Simulation summary

According to HSE06, bismuth substituting for copper (Bi_Cu) in delafossite YCuO2 (#166) (1 of 13 replaced) (remark: doubtful: two programs disagree under PBEsol) has a largest spin moment on one atom of 0.284 μB.

According to r²SCAN, zinc substituting for indium (Zn_In) (4-fold site) in orthorhombic Ba2Mg4In3Ga (#21) (1 of 9 replaced) has a substitution energy of 0.6 eV.

At the PET-OMAD-S (machine-learned potential) level, tetragonal HfVGe (#129) shows a formation energy of -0.7 eV/atom.

At the HSE06 level, a neutral native aluminum interstitial (Al_i) in tetragonal Ba4ZnAl (#123) (vs. pure elements, 24 atoms/cell) (remark: doubtful: it includes the strain energy of another functional's geometry) shows a formation energy of 0.5 eV.

At the LDA level, oxygen substituting for nitrogen (O_N) (site 1 of 6) in triclinic Hf3Zr4CN6 (#1) (1 of 12 replaced) shows a density of states within about 0.4 eV of the Fermi level of 0.296 states/eV per atom.

At the GGA-PBEsol level, cubic Mn2FeIr (#225) shows a net magnetic moment of 1.8 μB/atom.

According to LAK, HfTiZr6Pd4 (I4mm) (remark: doubtful: it includes the strain energy of another functional's geometry) has an energy of mixing from HfZr3Pd2 and TiZr3Pd2 in the P4mm structure of 3.223 meV/atom.

At the HSE06 level, a neutral oxygen monovacancy (V_O) (2-fold site) in monoclinic CuTi2O5 (#15) (32-site supercell) shows a net spin moment of the cell of 0.000 μB and a largest spin moment on one atom of 0.764 μB.